We ran r2SCAN on BCSc (P63/mmc) and found that its formation energy is -0.69 eV/atom.
We ran r2SCAN on hydrogen on the oxygen site (HO) in rocksalt OZn (25% H-doped) (remark: doubtful) and found that its net spin moment of the cell is 0.157 μB and its largest spin moment on one atom is 0.013 μB.